Q: What does r2SCAN molecular dynamics give for the recoil ejection of MoCl from the surface of initially clean Mo(100) with 5.1 Cl atoms added per nm² (recoil of 8.187 eV along the outward normal given to the entire MoCl group with the ligands it shares with neighbours, 9 Mo–Mo and 1 Cl–Mo surface bonds, Mo 2.12 Å beneath the top atom, cell area 0.79 nm², 0 K, one trajectory)?
A: The rise of the MoCl (at 15.91 fs) is 0.53 Å, the rise of the MoCl (at 33.62 fs) is 1.05 Å, the rise of the MoCl (at 53.78 fs) is 1.56 Å, the rise of the MoCl (at 76.45 fs) is 2.04 Å, the rise of the MoCl (at 105.03 fs) is 2.55 Å and the rise of the MoCl (at 135.85 fs) is 3.02 Å.